Simulation summary

According to GGA-PBEsol, CuAg2SbTe4 (Cmmm) (remark: doubtful: the cell and its end members may not have kept one structure) has an energy relative to the composition-weighted average of Ag3SbTe4 and Cu3SbTe4 in their C2/m forms of -4.482 meV/atom.